crystal  symmetry  functional  volume per atom [Å³/atom]
ZrCu2Ni2Ga  Imm2  r2SCAN+rVV10  13.1